## PbS (P63mc)
r2SCAN+rVV10 results
frequency of the lowest Γ-point optical mode (negative values denote imaginary frequencies): 31.91 cm⁻¹

## rhombohedral Bi₂Se₃
LDA results
frequency of the lowest Γ-point optical mode (negative values denote imaginary frequencies): 46.08 cm⁻¹

## WS₂, ultrathin sheet, +1% uniaxial strain along a shortest lattice vector
r2SCAN results
frequency of the lowest Γ-point optical mode (negative values denote imaginary frequencies): 291.3 cm⁻¹

## Ti2MnOs (Fm-3m)
PBE results
frequency of the lowest Γ-point optical mode (negative values denote imaginary frequencies): 199.9 cm⁻¹

## SnZn3O4 (P3m1)
MACE-MPA-0 (machine-learned potential) results
frequency of the lowest Γ-point optical mode (negative values denote imaginary frequencies): 33.10 cm⁻¹

## ordered Ge₀.₈₇₅Si₀.₁₂₅ (P3m1, trigonal)
GFN1-xTB (tight binding) results
frequency of the lowest Γ-point optical mode (negative values denote imaginary frequencies): 43.11 cm⁻¹

## TaNbSb2 (Pc)
PBEsol results
frequency of the lowest Γ-point optical mode (negative values denote imaginary frequencies): 71.48 cm⁻¹

## ZnMg₂O₃ (P-3m1, trigonal), -1% uniaxial strain along [0001]
PBEsol+D3(BJ) results
frequency of the lowest Γ-point optical mode (negative values denote imaginary frequencies): 151.8 cm⁻¹
average high-frequency dielectric constant: 3.743
long-wavelength refractive index n∞ averaged over polarisation directions: 1.935
optical anisotropy Δn (ne − no): -0.029

## MgCuRbF₄ (P4/mmm, tetragonal)
SevenNet-0 (machine-learned potential) results
frequency of the lowest Γ-point optical mode (negative values denote imaginary frequencies): -49.87 cm⁻¹

## marcasite FeS₂, +2% biaxial strain in the (001) plane
PET-OMAD-S (machine-learned potential) results
frequency of the lowest Γ-point optical mode (negative values denote imaginary frequencies): 200.0 cm⁻¹

## α-MoTe₂, +3.6% uniaxial strain along [1-100]
r2SCAN+rVV10 results
frequency of the lowest Γ-point optical mode (negative values denote imaginary frequencies): 22.71 cm⁻¹

## BaSrZr2O6 (Fm-3m)
PET-OMat-S (machine-learned potential) results
frequency of the lowest Γ-point optical mode (negative values denote imaginary frequencies): -130.6 cm⁻¹

## Hg₆CdCaS₈ (P-42m, tetragonal)
MACE-MPA-0 (machine-learned potential) results
frequency of the lowest Γ-point optical mode (negative values denote imaginary frequencies): 20.45 cm⁻¹

## NiPS₃ (C2/m, monoclinic), +0.75% biaxial strain in the (001) plane
rVV10 results
frequency of the lowest Γ-point optical mode (negative values denote imaginary frequencies): 105.0 cm⁻¹

## NiCo₅Ru₂ (P4/mmm, tetragonal)
PET-OMat-S (machine-learned potential) results
frequency of the lowest Γ-point optical mode (negative values denote imaginary frequencies): 80.54 cm⁻¹

## rhombohedral perovskite GaLaO₃, on the lattice of GdGaO3
PBE results
frequency of the lowest Γ-point optical mode (negative values denote imaginary frequencies): -46.53 cm⁻¹